B1 lanthanum mononitride by HSE06 + SOC → intrinsic carrier concentration ni at T = 300 K 8e+13 cm^-3
monoclinic MgAu2Ge [P21/m, No. 11] by r2SCAN → size of the Au NMR quadrupolar coupling CQ 226 MHz, maximum gold nuclear quadrupole resonance (NQR) frequency 115 MHz
triclinic Ba(PF6)F [P-1, No. 2], Na substituting for Ba, in the growth that favours it most by r2SCAN with HSE06 band edges (remark: further charges may be stable) → formation energy at the VBM for charge state 0 0.43 eV
tetragonal Cu2MgGaS4 [I-42m, No. 121] by r2SCAN → stiffness matrix element C66 20.6 GPa